Simulation summary

Task: estimate the r²SCAN+rVV10 result for the reaction H2O(g) → OH* + H* (dissociative adsorption) at two neighbouring top atoms (bare C and bare C) on otherwise H-covered 4H-SiC(000-1) (0.98 nm² cell).
Answer: formed O-C bond length in the final state (FS) 1.48 Å and formed H-C bond length in the final state (FS) 1.10 Å

Q: What does PBEsol (partly with r²SCAN force constants) + T-matrix give for P substituting for O (P_O) in monoclinic hafnium(IV) oxide (P21/c) (net defect charge -1, phosphorus shifted from the triply coordinated oxygen position on relaxation) (remark: not checked against measurements; the defect's scattering is probably a little low; a charged defect's resonance can depend on the cell's size; the host's anharmonic force constants fit less well than usual)?
A: The lowest resonance frequency of phonon scattering from scattering phase shifts, sharp and broad resonances alike is 5.1 THz.

Q: What does ωB97M-V//r²SCAN+rVV10 give for the etch step H(g) → H (on its neighbour C), with the surface's C-C parted (the first reaction of H• near the C-C back bond of (*C)2(*CH)CH) on diamond(100)-(2×1):H, one H on each dimer atom (surface unit cell of 1.01 nm²) (remark: not checked against measurements)?
A: The adsorption energy before reaction (negative if bound) is 0.05 eV and the energy of reaction, separated reactants to product is 0.78 eV.

Q: What does r²SCAN+rVV10 give for the band of the bend of OH bonded to Si (mixed with the Si-O stretch of OH bonded to Si; motion of the slab's own bonds; the lower in wavenumber of 2 such; one mode per cell) at the reacting site before the step O-SiMe3* + AlCl3 → O-AlCl2* + SiMe3Cl (earlier: SiMe3(NMe2) binds at O-H and loses NMe2 as HNMe2) on α-cristobalite SiO2(101) with 4.9 single silanols per nm² (1.6 nm² cell)?
A: The proportion of the band due to the named motion is 39 %.

Task: estimate the RPBE//r²SCAN+rVV10 result for the etch step SF4(g) → F (on 1 Ti) + SF3 (on 1 O), with the surface's Ti-O parted (SF4 breaking its S-F bond) on bare anatase TiO2(001) (surface unit cell of 1.28 nm²) (remark: not checked against measurements; the surface is metastable, as it has a lower form).
Answer: energy of reaction, separated reactants to product -1.47 eV

Q: What does r2SCAN give for RuSi (Pm-3m) (in shear on (112) along [-1-11], other stresses relaxed)?
A: The Cauchy shear stress at 1.4% shear strain is 1.79 GPa, the Cauchy shear stress at 3.5% shear strain is 4.71 GPa, the Cauchy shear stress at 7% shear strain is 10.0 GPa, the Cauchy shear stress at 10.5% shear strain is 14.8 GPa and the Cauchy shear stress at 14% shear strain is 17.6 GPa.

Task: estimate the RPBE//r²SCAN+rVV10 result for the reaction Zn* + F* + CH3OH(g) → Zn(OCH3)* + HF(g) at the added Zn atom (originally bonded to 5 F) on ZnF2(110) with one added ZnF2 unit (1.65 nm² cell) (remark: not checked against measurements).
Answer: ΔE_rxn for the ligand-uptake step 0.34 eV

Task: estimate the ωB97X-D3(BJ) result for gaseous W(CO)4(py)⁻ (doublet, anion of: tetracarbonyl(pyridine)tungsten).
Answer: widest C–W–N angle 137 °

Q: What does HSE06 give for the N–Hf complex (N_O–Hf_La) in A-lanthanum sesquioxide (ground-state configuration in each charge state) (remark: the supercell may bias an open shell's anisotropy; not checked against measurements)?
A: The ΔE^f (q = -1, E_F = E_v, hydrostatic, ΔV/V_0 = -1.5%) is -26 meV, the ΔE^f (q = -1, E_F = E_v, hydrostatic, ΔV/V_0 = +1.5%) is 5 meV, the change in defect formation energy at -2% biaxial strain in the (001) plane for charge state -1, with the Fermi level at the VBM is -63 meV, the change in defect formation energy at +2% biaxial strain in the (001) plane for charge state -1, with the Fermi level at the VBM is -109 meV, the change in defect formation energy at -1% strain under uniaxial stress along [100] for charge state -1, most favorable orientation, Fermi level at the VBM is -70 meV and the change in defect formation energy at +1% strain under uniaxial stress along [100] for charge state -1, most favorable orientation, Fermi level at the VBM is -87 meV.

Q: What does LAK on r²SCAN geometries give for an In atom (bonded to 6 O; 3.95 Å from the defect) at an O vacancy with one H 2.5 Å away (charge -1; as H on metal; the missing O was bonded to 4 In; the metals nearest to the vacant site are In at 1.9 Å, In at 2.0 Å, In at 2.0 Å, In at 2.4 Å and In at 3.7 Å) in a-InGaZnO (In:Ga:Zn = 4:1:1) (remark: such values missed their lab check, which had only other elements; a learned potential made the glass; the structure isn't a minimum in HSE06; it may ionize in a larger cell; metals trap two of the electrons, and in HSE06 such forms are almost never as stable as charge +1; includes a lasting rearrangement of the glass)?
A: The QCC C_Q for In-115 is 108 MHz.

Task: estimate the rev-vdW-DF2 result for adsorbed CH2CCHC(CH2)O on the Al/Cu-terminated (001) facet of the η2 phase of CuAl (lattice parameters a > c > b).
Answer: d(C_ads–Al_surf), shortest 2.02 Å, d(C_ads–Cu_surf), shortest 2.30 Å, d(O_ads–Al_surf), shortest 1.86 Å, maximum C-C bond length within the adsorbate 1.49 Å and C–O bond distance in the adsorbate 1.32 Å

Q: What does rev-vdW-DF2 give for the bond-breaking step CH3CH2I* → CH2CH2I* + H* on chlorine-precovered ruthenium (0001), 5.9 Cl nm⁻² (1.02 nm² surface supercell) (remark: this method missed its lab check on clean surfaces' barriers; the barrier may be too high, as the path starts above the reactants' lowest state; the clean surface's value is doubtful)?
A: The change in transition-state energy from the clean surface, with both energies relative to the gas is 1.28 eV.

Q: What does PBEsol on HSE06 geometries give for the W–Al complex (W_Hf–Al_Zr) in ordered Hf0.5Zr0.5O2 (Pc) (polar orthorhombic phase, Hf and Zr in alternate (001) planes, charge -1, spin 1, about C1 symmetry, nucleus: O with 1 W at 2.05 Å, 1 Al at 2.08 Å, 1 Zr at 2.11 Å and 1 Hf at 2.24 Å, 2.05 Å from the atom with the most spin)?
A: The isotropic ¹⁷O hyperfine constant A_iso is 1.32 MHz, the electron–nuclear dipolar coupling constant T for ¹⁷O (A∥ = A_iso + 2T) is 2.38 MHz, the C_Q(¹⁷O) is -2.41 MHz and the atomic spin population (Voronoi partitioning) is 0.064 electrons.

Q: What does LDA + Kubo-Greenwood on PBEsol geometries give for disorder due to antisite defects in trinickel aluminide (Pm-3m) (order parameter η = 0.49 (η = 1 ordered, η = 0 random), parallel initial spins, ions fixed at their sites, isotropic average over directions) (remark: not checked against measurements; spin-orbit coupling, which is left out, would probably raise it; any ferromagnetism of this host is weak, and may not be real)?
A: The spin-resolved residual resistivity for spin aligned with the starting magnetization is 130 μΩ cm and the residual electrical resistivity of the down-spin subband alone (initial moments taken as spin up) is 130 μΩ cm.

Q: What does RPBE give for a 4-atom Mn cluster on Rh(111) (unreacted with the surface) (remark: the same calculation in r2SCAN+rVV10 missed its lab check)?
A: The total energy difference, heaped or upright configuration minus flat-lying configuration is 1.67 eV.

Task: estimate the r²SCAN+rVV10//rev-vdW-DF2 result for the reaction Al(CH3)2Cl* → Al(CH3)2* + Cl* on Al/Co-terminated CoAl(110) precovered with 17.6 Co per nm² (0.91 nm² cell) (remark: the same calculation in rev-vdW-DF2 missed its lab check on clean surfaces' barriers; the energy of spin polarization is rev-vdW-DF2's; no saddle, as the path falls straight to the products; the slab's lower magnetic state isn't used; a reactant or product has no intact minimum; further bonds break past the saddle).
Answer: maximum energy along the proposed reaction path, relative to the gas-phase reactant -2.58 eV